{"compound": "amorphous AlOF", "system": "reaction Al(OCH3)* + 2 F* → Al vacancy + AlF2(OCH3)(g) at a top Al atom (originally bonded to 4 F and 2 O), in a rebuilt form of the surface, 1.39 nm² cell", "method": "r2SCAN+rVV10", "remark": "not checked against measurements; one site of one small amorphous model", "E_des(etch product) [eV]": 5.98}
{"compound": "amorphous InGaZnO4 (a-InGaZnO4)", "system": "nearest metal to an H on metal at an O vacancy holding two H (charge 0)", "method": "r2SCAN ΔSCF", "remark": "not checked against measurements; a learned potential made the glass; some sites include a lasting rearrangement of the glass", "highest indium 3d binding-energy shift among the 8 sites occupied by indium, with that element's mean in the defect-free film taken as zero [eV]": 0.24, "site-to-site variation (1σ) in the In 3d core-level shift across the 8 sites where the atom in question is In [eV]": 0.16}